Simulation summary

Task: estimate the r²SCAN result for orthorhombic In3P2As [#44].
Answer: harmonic mean of the directional hole effective masses 0.122 mₑ